When BaY3InSi2 [Pmc21] is calculated with PBEsol, the ρ is 5.04 g/cm^3 and the D(EF) is 0.87 per eV per atom.

We ran r2SCAN+rVV10 on O5 Sn1 Zn4 [Iba2] and found that its ρ is 5.69 g/cm^3, its E_hull (compound itself excluded from the hull) is 18 meV per atom and its atomisation energy per atom is 4.05 eV per atom.

Measurements on As1 S3 Sb1 (P21/c) find a density of 3.92 g/cm³ (getchellite, measured specific gravity). We ran r²SCAN on As1 S3 Sb1 [P21/c] and found that its ρ is 3.59 g/cm^3, its E_hull (compound itself excluded from the hull) is 12 meV per atom and its atomisation energy per atom is 3.08 eV per atom.

As measured, Bi2O3 (P-421c) has a density of 9.17 g/cm³ (β, metastable phase). As measured, Bi2O3 (monoclinic, P21/c) has a cohesive energy of 3.573 eV per atom (0 K). When Bi2O3 (bismuth oxide) [P-421c] is calculated with r²SCAN, the ρ is 8.88 g/cm^3, the E_hull (compound itself excluded from the hull) is 10 meV per atom and the atomisation energy per atom is 3.86 eV per atom.

When Ir4 Si3 [R-3m] is calculated with r²SCAN, the ρ is 14.56 g/cm^3, the E_hull (compound itself excluded from the hull) is 103 meV per atom, the atomisation energy per atom is 6.66 eV per atom and the D(EF) is 0.20 per eV per atom.

We ran r²SCAN on Al3 Hf1 Si1 [Pbcm] and found that its ρ is 5.66 g/cm^3, its E_hull (compound itself excluded from the hull) is 49 meV per atom, its atomisation energy per atom is 4.66 eV per atom and its D(EF) is 0.25 per eV per atom.

We ran r2SCAN+rVV10 on H48 K16 Li1 Mg1 Mn6 V8 [Fm-3m] and found that its ρ is 2.51 g/cm^3, its E_hull (compound itself excluded from the hull) is 41 meV per atom, its atomisation energy per atom is 2.63 eV per atom and its D(EF) is 0.21 per eV per atom.

As measured, Fe (Im-3m) has a density of 7.86 g/cm³ (pure) and a cohesive energy of 406 kJ/mol, or 4.21 eV per atom (enthalpy of atomisation). We ran r²SCAN on Fe (iron) [P63/mmc] and found that its ρ is 7.61 g/cm^3, its E_hull (compound itself excluded from the hull) is 131 meV per atom, its atomisation energy per atom is 4.53 eV per atom and its D(EF) is 0.76 per eV per atom.